According to r²SCAN on HSE06 geometries, Ti on the Hf site adjacent to the O vacancy in baddeleyite-type HfO2 (charge -1, spin 1/2, on the O site with 3 Hf at a mean 2.08 Å, about C1 symmetry, nucleus: Hf with 6 O at 2.03 to 2.28 Å, 3.79 Å from the atom with the most spin) (remark: hardly checked against measurements for such a metal; the isotropic part lacks core polarization) has an isotropic hyperfine coupling constant of ¹⁷⁷Hf of -93.9 MHz and a ¹⁷⁷Hf dipolar HFC A_dip (A∥ = A_iso + 2A_dip) of -3.76 MHz. At the r²SCAN + T-matrix and Boltzmann transport level, Ge on the P site in ZB InP ([defect] = 1×10²⁰ cm⁻³, q = -1, ignoring scattering from mobile carriers) (remark: this method missed its lab check on dopants that give free carriers; the defect's scattering is probably a little low) shows a κ_lat at 300 K with the defect modeled as a pure force-constant perturbation of 47.1 W/m·K. At the RPBE//r²SCAN+rVV10 level, TiI4 adsorbed on clean TiN(100) (surface cell area 1.16 nm²) (remark: not checked against measurements) shows a molecular E_ads, negative for exothermic adsorption of -1.82 eV. According to LDA on r²SCAN+rVV10 geometries, a free-standing (101) slab of polar orthorhombic (Pca21) ZrO2 with 8 cation layers (bulk P ∥ c, 1×2 cell, 3 × [OH⁻(ads) on the +P face, H⁺(ads) on the −P face] per 74 Å² cell) (remark: not checked against measurements; includes the effect of the field from its faces' net charge) has a slab energy in excess of the bulk crystal and free H2O at 0 K, divided by the total area of both surfaces of 1.130 J/m^2, an E_form from bulk monoclinic P21/c and free molecular H2O at 0 K of 367.0 meV per cation and a total-energy change per pair of compensating surface charges, relative to the bare film, with H2O consumed (negative if favored) of -2.755 eV. According to r²SCAN+rVV10, the reaction OctSH → C8H17S* + H* (by S-H scission, opening one of the surface's Si-O bonds; OctSH = 1-octanethiol) on OH-terminated amorphous SiO2 (4.1 OH nm⁻²) (surface cell area 2.90 nm²) (remark: not checked against measurements; one patch of a glass that a learned potential made; the slab has a lower form) has a reaction energy from the separated reactants to the adsorbed products, with the surface annealed of -0.36 eV. According to transition-state theory on rev-vdW-DF2//r²SCAN+rVV10, the reaction Ru(chd)(CO)3 → Ru(chd)(CO)2* + CO* (Ru(chd)(CO)3 = tricarbonyl(1,3-cyclohexadiene)ruthenium) at a full inhibitor layer of ethanol (bound by EtOH → C2H5O* + ½ H2; 5.7 per nm²) on bare Ru(0001) (1.57 nm² cell, gas at 10 Pa) (remark: not checked against measurements; a spectator ligand has slipped on or left its metal; from a constrained structure, not a true saddle; the inhibitors move aside, over an unknown barrier; the top may be a constrained point on the way into the layer; with estimated vibrations) has a base-10 logarithm of the per-site net rate in s⁻¹ at 150 °C, assuming no competing reactions of -9.9, a base-10 logarithm of the per-site net rate in s⁻¹ at 250 °C, assuming no competing reactions of -8.4 and a base-10 logarithm of the per-site net rate in s⁻¹ at 350 °C, assuming no competing reactions of -7.4. According to LDA on r²SCAN+rVV10 geometries, Sc in place of Al at the 180° domain wall on (10-10) in wurtzite AlN (the zigzag inversion boundary IDB*, at +4% biaxial strain across the polar axis, charge 0, one defect per 94 Å² of wall) (remark: not checked against measurements) has a defect–domain-wall binding energy (positive = attractive) of 0.169 eV and a magnitude of ΔE between the domains on either side of the wall of 0.000 eV. At the HSE06 + a hydrogenic model with r²SCAN's band mass level, interstitial Na in tetragonal BaTiO3 (P4mm) (remark: the perfect host is probably unstable at 0 K; a lower state may be missing; the host's gap is unsure; this method missed its lab check) shows a trap level Et − Ev (0/+) of 3.37 eV and a trap depth Ec − Et (0/+) of 0.00 eV. At the transition-state theory on ωB97M-V//r²SCAN+rVV10 level, the reaction OH* + EtOH → OEt* + H2O (EtOH = ethanol) on OH-terminated amorphous Ta2O5 (4.7 OH nm⁻²) (at a gas pressure of 10 Pa, in a 1.27 nm² simulation cell) (remark: r2SCAN+rVV10 missed its lab check on sticking probabilities; one patch of a glass that a learned potential made; the slab has a lower form) shows a base-10 logarithm of the per-site net rate in s⁻¹ at 150 °C, assuming no competing reactions of 3.6, a base-10 logarithm of the per-site net rate in s⁻¹ at 250 °C, assuming no competing reactions of 3.6, a base-10 logarithm of the per-site net rate in s⁻¹ at 350 °C, assuming no competing reactions of 3.0 and a base-10 logarithm of the per-site net rate in s⁻¹ at 450 °C, assuming no competing reactions of 2.6. At the HSE06+rVV10 on r²SCAN+rVV10 geometries level, an Ir adatom on monolayer 1H-MoS2 (free-standing, one S vacancy in the upper face) under 6% biaxial tension (remark: not checked against measurements) shows a through-sheet diffusion barrier from above, starting at the landing site of 0.26 eV and an activation energy for passing through the sheet from below, starting from the landing site of 0.43 eV. According to r²SCAN+rVV10, the reaction O-H* + Hf(NMe2)4 → O-Hf(NMe2)3* + HNMe2 (Hf(NMe2)4 = tetrakis(dimethylamido)hafnium) at a full inhibitor layer of aniline (bound by aniline + OH* → C6H6N* + H2O; 3.6 per nm²) on OH-terminated wz-CoO(0001), 5.7 bridge-bonded OH per nm², a model for cobalt's native oxide (surface cell area 1.40 nm²) has a Bader net atomic charge of the reacting Hf at the saddle point of 2.46 e and a Bader net atomic charge of the reacting N at the saddle point of -1.28 e. At the r2SCAN meta-GGA level, an O atom (bonded to 2 Ga and 1 Zn; 2.86 Å from the defect) at an O vacancy (charge 0; the missing O was bonded to 1 In, 1 Ga and 2 Zn; nearest metals Ga at 1.6 Å, Zn at 1.9 Å, Zn at 2.5 Å, In at 2.5 Å and Ga at 3.5 Å) in amorphous InGaZnO4 generated with a cooling rate of 3 K/ps (remark: not checked against measurements; a learned potential made the glass; with the core hole its sign may differ) shows an initial-state O 1s core-level binding energy shift relative to the O average in the defect-free film of 0.08 eV and an initial-state oxygen 1s core-electron binding energy minus that of the same atom without the defect of -0.09 eV.